With rev-vdW-DF2, we obtain for an ordered monolayer of the sulfonic acid C12H26O3S (R-SO3H → RSO3* + ½ H2, R = dodecyl) on clean Co(0001) (coverage 4.76 molecules nm⁻², 1 per surface cell) (remark: this kind of calculation missed its lab check; such changes were mostly too negative) a work function change upon coating of -0.80 eV.